Calculated properties

Compound	Case	Functional	Result
the gas-phase protolysis Cu(iPr-amd) + (CH3)3CNH2 → Cu((CH3)3CNH) + HiPr-amd	HiPr-amd: N,N'-diisopropylacetamidine, iPr-amd: N,N'-diisopropylacetamidinate	ωB97X-D3(BJ)	distance between the Cu and N atoms of the reacting bond in the first reactant 2.02 Å; MBO of the reacting Cu–N bond in reactant 1 0.97; q(Cu) (Hirshfeld, reactant 1) 0.36 e; r(H-N) for the reacting bond of reactant 2 1.02 Å; Mayer bond order (MBO) of the reactive H–N bond in the second reactant 0.99
gas-phase exchange Cu(iPr-amd) + Al(C₂H₅)₃ = Cu(C₂H₅) + Al(iPr-amd)(C₂H₅)₂	iPr-amd: N,N'-diisopropylacetamidinate	ωB97X-D3(BJ)	distance between the Cu and N atoms of the reacting bond in the first reactant 2.02 Å; MBO of the reacting Cu–N bond in reactant 1 0.97; q(Cu) (Hirshfeld, reactant 1) 0.36 e; r(Al-C) for the reacting bond of reactant 2 1.96 Å; Mayer bond order (MBO) of the reactive Al–C bond in the second reactant 1.03; Hirshfeld atomic charge q(Al) in the second reactant 0.57 e